First-principles data

triclinic Hf$_{2}$Cu$_{2}$O$_{5}$ [P-1] by r²SCAN -> V/N 13.3 Å^3/atom
monoclinic AlSbO$_{3}$S [P2$_{1}$/c] by r2SCAN+rVV10 -> V/N 13.0 Å^3/atom
rhombohedral Cr$_{2}$GaC (chromium gallium carbide) [R-3m] by r²SCAN -> V/N 11.9 Å^3/atom
monoclinic Zn$_{2}$KPo$_{2}$ [C2/m] by r²SCAN -> V/N 34.7 Å^3/atom
monoclinic Li$_{4}$SeS$_{4}$ [C2/m] by HSEsol -> V/N 22.6 Å^3/atom
orthorhombic Fe$_{2}$HfLa [Pmmn] by r²SCAN -> V/N 20.6 Å^3/atom
orthorhombic Cu$_{2}$SrO$_{3}$ [Cmmm] by r2SCAN+U -> V/N 13.2 Å^3/atom
orthorhombic CoMn$_{2}$Y [Pnma] by r²SCAN -> V/N 17.6 Å^3/atom
monoclinic Ni$_{2}$FeRe [C2/m] by r²SCAN -> V/N 12.1 Å^3/atom
cubic Ti$_{3}$LiCN$_{3}$ [Pm-3m] by r²SCAN -> V/N 9.3 Å^3/atom
SiI2 [P-3m1] by r2SCAN+rVV10 -> V/N 34.1 Å^3/atom
monoclinic VTiCl$_{4}$ [P2/c] by r2SCAN+rVV10 -> V/N 21.4 Å^3/atom